## AgS2Y (P3m1)
r²SCAN results
volume: 23.4 Å³ per atom

## Cd4S2SnTe3 (R3m)
GGA-PBEsol results
volume: 31.4 Å³ per atom

## Nb3Ru (Pm-3n)
MS2 results
volume: 16.8 Å³ per atom

## Ta4P4TeSe3 (C2)
PET-MAD-S 1.6 (machine-learned potential) results
volume: 17.9 Å³ per atom

## Ba2IrO4 (I4/mmm), -1% uniaxial strain along [110]
HSE06 results
volume: 15.1 Å³ per atom

## B4BiPSb2 (R3m)
N12 results
volume: 16.7 Å³ per atom

## Se4Sr5Te (I4/mmm), external pressure of 1 GPa
r²SCAN results
volume: 31.6 Å³ per atom

## Be7CdS5Se3 (P3m1), (0001) in-plane biaxial strain of +0.5%
r²SCAN results
volume: 16.8 Å³ per atom

## Zr2FeGe (P21/m)
r2SCAN+rVV10 results
volume: 17.7 Å³ per atom

## GaS4W (C2/m)
HSE06 results
volume: 19.3 Å³ per atom

## Li2TlGaTe4 (I-4), -2% uniaxial strain along [001]
PET-OMat-S (machine-learned potential) results
volume: 32.9 Å³ per atom

## AsSbSe2Te (Cm)
LDA results
volume: 26.0 Å³ per atom